{"formula": "alpha-quartz germanium oxide", "case": "nitrogen-nitrogen pair (N_O–N_O), charge +1, spin 1/2, about C1 symmetry, nucleus: Ge with 3 O at 1.71 to 1.74 Å and 1 N at 1.92 Å, 2.72 Å from the atom with the most spin", "xc": "hybrid DFT (HSE06)", "⁷³Ge quadrupolar coupling constant [MHz]": -37.2, "η": 0.11, "local spin population from Voronoi analysis [electrons]": 0.002, "Ns↑ − Ns↓ in the atom's PAW sphere [electrons]": -0.002, "l = 1 component of the spin population in the atom's PAW sphere [electrons]": -0.004, "d-projected spin magnetization within the atom's PAW sphere [electrons]": 0.003}